First-principles data

crystal & space group & case & method & remark & substitution energy [eV] \\
\hline
NaScP2S6 & #43 & bismuth substituting for sulfur (site 2 of 3), 1 in every 24 substituted & r²SCAN & - & 2.62 \\
Mn4IrCoSi2 & P-4m2 & Fe substituting for Ir, 1 in 4 & PET-OMat-S (machine-learned potential) & - & 0.21 \\
Ba2BiNbO6 & #12 & tin substituting for bismuth, 1 in every 4 substituted & PBEsol & - & -0.05 \\
Ag8Sn & I4/mmm & Cu substituting for Ag (next to 10 Ag and 2 Sn), 1 in 24 & r2SCAN+SOC & doubtful: it includes the strain energy of another functional's geometry & 0.37 \\